Q: What does rev-vdW-DF2 give for the reaction Cu(CH3C(O)CHC(CH2)O)(acac)* → Cu(acac)* + CH3C(O)CHC(CH2)O* on Al-terminated θ-CuAl2(001) (acac: acetylacetonate)?
A: The Cu-O bond length in the transition state (breaking bond) is 3.16 Å, the absolute value of the transition-state imaginary frequency, frozen slab is 160 cm-1, the q_ads(TS), net Bader charge is -5.09 e and the zero-point energy contribution to the forward activation barrier is -0.02 eV.